Simulation summary

HSE06+D3 run on Pb2(BF4)F3 (Cm) finished: net spin moment = 0.00 μB per atom
r²SCAN run on Na2BaMgV2O8 (P-3m1) finished: volume = 13.5 A^3/atom
r2SCAN+rVV10 run on Rb2Yb5Si12 (P-4m2) finished: D_calc = 5.17 g/cm^3, ΔE vs. competing phases = 41 meV atom⁻¹, cohesive energy per atom = 4.17 eV per atom, electronic DOS g(E_F) = 0.37 per eV per atom
r²SCAN run on ultrathin H–Ge1Si1Ge3–H layer compressed by 2.5% with 1.5×10¹³ added electrons per square centimeter finished: Stark-induced change in the band gap = -129 meV